Ag2Mg2O3 (I41/amd)
functional: r²SCAN+rVV10
volumetric mass density: 5.31 g/cm^3
cohesion energy: 4.17 eV/atom